First-principles data

Hf3TiGa2Si4 in Cm / DFT (r2SCAN) / D_calc: 8.510 g cm⁻³ / avg. NN distance rNN: 2.537 Å / a-axis length: 8.452 Å / cell length b: 5.745 Å / lattice constant c: 7.487 Å / interaxial angle β in the conventional cell: 116.3 °
LiAg3Hg2Si2Se8 in P1 / DFT (PBEsol) / D_calc: 5.951 g cm⁻³ / avg. NN distance rNN: 2.402 Å / a-axis length: 6.834 Å / cell length b: 7.190 Å / lattice constant c: 8.062 Å / average nearest-neighbor distance around Li (CN = 4): 2.527 Å